Calculated properties

Formula; Symmetry; Case; Functional; Remark; Result
β-Ga2O3; C2/m; W interstitial (W_i), dopant-favourable growth limit, μ_W − μ_W(elemental) = 0 eV; r²SCAN with HSE06 band edges; "a lower state may be missing; an unsure finite-size correction; not checked against measurements"; "formation energy at the VBM for charge state +6 -10.30 eV; formation energy at the VBM for charge state +5 -8.82 eV; formation energy at the VBM for charge state +4 -6.67 eV; formation energy at the VBM for charge state +3 -3.97 eV; ΔH_f (E_F = E_VBM + E_g/2) 1.67 eV"
Ni5Ge3; C2/c; r2SCAN structure, axes c < b < a; r²SCAN with spin–orbit coupling; -; v_F (Fermi-surface average) 3.44 ×10⁵ m/s
clean Ru(0001); -; "reaction [C6H6N]* + Ru(PhEt)(Et-chd) → [C6H6N]Ru(PhEt)* + Et-chd (Ru(PhEt)(Et-chd) = (1-ethyl-1,4-cyclohexadiene)(ethylbenzene)ruthenium) at a full inhibitor layer of aniline (bound by aniline → C6H6N* + ½ H2; 1.9 per nm²), 1.57 nm² periodic slab, gas held at 10 Pa"; transition-state theory on optB88-vdW//r²SCAN+rVV10; "not checked against measurements; a spectator ligand has slipped on or left its metal; from a constrained structure, not a true saddle; the true top may be higher; with estimated vibrations"; "log10(net TOF / s⁻¹) at 150 °C, without competing reactions -3.4; log10(net TOF / s⁻¹) at 250 °C, without competing reactions -2.8; log10(net TOF / s⁻¹) at 350 °C, without competing reactions -2.4"
the gas-phase ion-pair formation e⁻ + AlMe3(AsH3) → AlMe2(AsH3)⁺ + CH3⁻ + e⁻; -; -; B2GP-PLYP-D3(BJ)//ωB97X-D3(BJ); not checked against measurements; thermochemical threshold at 0 K 8.77 eV
the gas-phase dissociative electron attachment e⁻ + GaH(OH)2 → Ga(OH)2 + H⁻; -; -; CCSD(T)//ωB97X-D3(BJ); not checked against measurements; thermochemical threshold at 0 K 2.71 eV
gas-phase dissociative ionization e⁻ + Hf(EtCp)(NMe2)2 → Hf(EtCp)(NMe2)⁺ (rearranged) + NMe2 + 2 e⁻; -; -; r²SCAN-D4//ωB97X-D3(BJ); not checked against measurements; thermochemical threshold at 0 K 8.87 eV
AlN(000-1):H; -; "reaction Ga(C2H5)3(g) + H* → Ga(C2H5)2* + C2H6(g) (exchange with a surface group; the molecule's C atom bonds to the surface group's H atom, and the rest of the molecule stays on the surface) at a surface N atom, θ(H) = 3/4, in-plane cell area 1.00 nm²"; rev-vdW-DF2//r²SCAN+rVV10; not checked against measurements; "ΔE_ads before reaction (negative if bound) -1.57 eV; reaction energy from separated reactants to separated products -1.05 eV; reaction energy excluding product desorption (separated reactants to adsorbed products) -1.33 eV; energy cost of desorbing the gaseous product from the surface 0.28 eV"
oxygen vacancy near the a-ZrO2/a-SiO2 interface; -; 2.7 Å into a-ZrO2 from interface 1, 3 Zr neighbors (E_F = E_VBM of a-ZrO2, μ set by O2 molecules); DFT-r2SCAN; "one site in one model; includes a wider rearrangement of the stack; not converged with the cell's size; a lower structure may be missing; not checked against measurements"; E_form(q = +2) -1.83 eV